DFT results

Crystal, System, Theory, ²⁷Al nuclear quadrupole coupling constant (NQCC) [MHz], N↑ − N↓ in the atom's Voronoi cell [electrons]
2H-AlN, "O_N-Ti_Al associate, charge +1, spin 1/2, about Cs symmetry, nucleus: Al with 3 N at 1.85 to 1.88 Å and 1 O at 1.93 Å, 3.08 Å from the atom with the most spin", PBEsol on HSE06 geometries, 14.5, 0.006